Computed values

A (10-10) film of CdSe (about 11 Å thick) was studied in DFT (r2SCAN), where its electron affinity equals 4.35 eV.
Within optB88-vdW, the (001) surface of anatase-type ZrO2 in I41/amd (8.0 Å film) is found to have an electron affinity of 2.81 eV. Experimentally, ZrO2 (phase not stated) has an electron affinity of 2.5 eV.
A sheet of 1T-PtSe2 in P-3m1 (1 layer) was studied in PBE+D3(BJ), where its electron affinity equals 4.29 eV.
Within PBEsol+D3, the (001) face of Ca<sub>3</sub>NAs in Pnma (13.3 Å film) is found to have an electron affinity of 0.32 eV.
An atomically thin sheet of Sb<sub>3</sub>GaSe<sub>4</sub>Te<sub>2</sub> in Cm (2 layers) was studied in DFT (LDA) (remark: doubtful), where its electron affinity equals 4.72 eV.
Within HSE06@PBE, the (11-20) face of BeMgO<sub>2</sub> in P3m1 (7.6 Å film) is found to have an electron affinity of 1.69 eV.
A sheet of CrCo3S4Br4 was studied in DFT (r2SCAN), where its electron affinity equals 5.95 eV.
The (100) face of Zn<sub>2</sub>CdO<sub>3</sub> in Cmc2<sub>1</sub> (10.2 Å film) was studied in BLYP+D3(BJ), where its electron affinity equals 4.79 eV.
Within HSE06@PBE, the (10-10) surface of MgZnO2 in R-3m (4.4 Å film) is found to have an electron affinity of 3.12 eV.
The (100) face of MgHg<sub>2</sub>Zn<sub>3</sub>O<sub>6</sub> in C2 (5.1 Å film) was studied in DFT-PBE, where its electron affinity equals 4.13 eV.
The (11-20) face of ordered InAs<sub>0.5</sub>Sb<sub>0.5</sub> in P3m1 (4.4 Å film) was studied in PBE+D3(BJ), where its electron affinity equals 3.60 eV.
An atomically thin sheet of ordered SnS<sub>1.5</sub>Se<sub>0.5</sub> in Pmc2<sub>1</sub> (1 layer) was studied in DFT (LDA) (remark: doubtful), where its electron affinity equals 5.50 eV.
The (11-20) face of In<sub>2</sub>GaAs<sub>3</sub> in P3m1 (4.3 Å film) was studied in DFT (r2SCAN), where its electron affinity equals 3.53 eV.
Within DFT-PBE, the (110) face of CaCl<sub>2</sub> (calcium chloride) in Fm-3m (7.0 Å film) is found to have an electron affinity of 1.69 eV.
Within DFT-PBEsol, a thin film exposing the (110) face of SnPtTe<sub>4</sub> (about 11 Å thick ({100} on the underlying cubic axes), with Hf for the outermost Pt) is found to have an electron affinity of 4.60 eV.
The (0001) face of alpha-quartz silica (7.3 Å film) was studied in DFT-PBEsol, where its electron affinity equals 4.87 eV. In experiments on SiO2 (phase not stated), the electron affinity is 0.9 eV.
Within DFT (r2SCAN), the (11-20) face of HgSiN<sub>2</sub> in P3m1 (4.7 Å film) (remark: doubtful: the cells may differ in a second way, such as a distortion that only some of them made, so their differences needn't come from the stated change) is found to have an electron affinity of 5.40 eV.
The (11-20) surface of wurtzite CuCl in P63mc (7.7 Å film) was studied in DFT-PBE, where its electron affinity equals 3.62 eV.
Within PBE+D3(BJ), an atomically thin sheet of HfSeS in P3m1 (2 layers) is found to have an electron affinity of 5.04 eV.
Within DFT-PBE, the (11-20) face of PbCdTe<sub>2</sub> in R-3m (8.8 Å film) is found to have an electron affinity of 4.04 eV.
The (100) face of GeSiN<sub>2</sub>O in P2<sub>1</sub> (19.2 Å film) was studied in DFT-PBEsol, where its electron affinity equals 3.86 eV.
The (010) face of TiO<sub>2</sub> (titanium dioxide) in Pnma (7.5 Å film) was studied in hybrid DFT (HSE06), where its electron affinity equals 3.97 eV. Measurements on TiO2 (phase not stated) find an electron affinity of 3.9 eV.
The (111) face of cubic barium fluoride (18.0 Å film) was studied in DFT-PBE, where its electron affinity equals 1.14 eV.
The (10-10) face of wurtzite cadmium oxide (6.2 Å film) was studied in DFT-PBE, where its electron affinity equals 5.11 eV.